Simulation summary

Q: What does r²SCAN+rVV10 give for Ca substituting for K in K2Li2ThS4 in C2/m (1 in 8) (remark: doubtful: the moment doesn't fit the electron count, so bands are partly filled on this k-mesh)?
A: The net μ_spin per cell is 0.556 Bohr magnetons and the maximum spin magnetic moment on a single atom is 0.097 Bohr magnetons.

Q: What does r²SCAN give for As substituting for S (next to 2 Cd and 2 Zn) in CdZn2S3 in P31m (1 in 18)?
A: The net μ_spin per cell is 1 Bohr magnetons and the maximum spin magnetic moment on a single atom is 0.280 Bohr magnetons.

Q: What does r²SCAN give for a neutral vacancy on the yttrium sublattice (6-fold site) in O7 V1 Y3 in C222₁, No. 20 (44-atom supercell)?
A: The net μ_spin per cell is 3 Bohr magnetons and the maximum spin magnetic moment on a single atom is 0.688 Bohr magnetons.

Q: What does HSE06 give for iridium-site palladium in Ir1 Li1 O6 Sr3 in R3̄c, No. 167 (1-in-4 replacement) (remark: doubtful)?
A: The net μ_spin per cell is 2.999 Bohr magnetons and the maximum spin magnetic moment on a single atom is 1.440 Bohr magnetons.

Q: What does r²SCAN+D3(BJ) give for lutetium-site hafnium in Lu₂Ti₂O₇ (lutetium titanate) in C2/m, No. 12 (1-in-6 replacement)?
A: The net μ_spin per cell is 1 Bohr magnetons and the maximum spin magnetic moment on a single atom is 0.296 Bohr magnetons.

Task: estimate the AM05 result for oxygen-site nitrogen (next to 2 Cd, 2 Mg and 2 Zn) in Cd1 Mg1 O4 Zn2 in Cmmm, No. 65 (1-in-16 replacement).
Answer: net μ_spin per cell 1 Bohr magnetons and maximum spin magnetic moment on a single atom 0.541 Bohr magnetons

Q: What does r²SCAN give for silver-site cobalt in Ag1 C1 N1 O1 in R3̄, No. 148 (1-in-6 replacement) (remark: doubtful: the cell isn't fully relaxed)?
A: The net μ_spin per cell is 2 Bohr magnetons and the maximum spin magnetic moment on a single atom is 1.846 Bohr magnetons.

Q: What does r²SCAN+rVV10 give for P substituting for Se in a sheet of Mo2S2SeTe (1 in 6)?
A: The net μ_spin per cell is 1 Bohr magnetons and the maximum spin magnetic moment on a single atom is 0.231 Bohr magnetons.

Q: What does TM give for the neutral rhodium self-interstitial in Ba1 I1 O6 Rh1 in P312, No. 149 (27-atom supercell)?
A: The net μ_spin per cell is 1 Bohr magnetons and the maximum spin magnetic moment on a single atom is 0.420 Bohr magnetons.

Q: What does r²SCAN+rVV10 give for tellurium-site sulfur (site 6 of 7) in Mo3 Se1 Te7 V1 in P3m1, No. 156 (1-in-21 replacement)?
A: The net μ_spin per cell is 3.021 Bohr magnetons and the maximum spin magnetic moment on a single atom is 1.138 Bohr magnetons.

Task: estimate the PBEsol result for a neutral vacancy on the copper sublattice in Cu1 K1 Te1 in P6̄m2, No. 187 (24-atom supercell) (remark: doubtful).
Answer: net μ_spin per cell 0.129 Bohr magnetons and maximum spin magnetic moment on a single atom 0.014 Bohr magnetons

Q: What does r²SCAN give for a neutral iron antisite on the aluminum site in Al1 F6 Fe1 in P3̄1c, No. 163 (48-atom supercell) (remark: doubtful: two programs disagree under PBEsol)?
A: The net μ_spin per cell is 35 Bohr magnetons.